Computed values

Compound, Case, Theory, Remark, s-projected atomic spin population (PAW sphere) [electrons], on-site p spin magnetisation within the PAW radius [electrons], d-projected spin population within the atomic PAW sphere [electrons]
amorphous InGaZnO4 generated with a cooling rate of 270 K/ps, "In atom (neighbours O at 2.06, 2.08, 2.14, 2.19 and 2.23 Å; nearest metal Zn at 3.06 Å; 5.03 Å from the defect) at interstitial H (charge 0; as H on metal; nearest metals Zn at 1.7 Å, Zn at 1.7 Å, Zn at 2.6 Å, Zn at 2.7 Å and Zn at 3.0 Å)", HSE06 on r²SCAN geometries, a learned potential made the glass; this form is never the stable one in HSE06, -0.001, 0.000, 0.000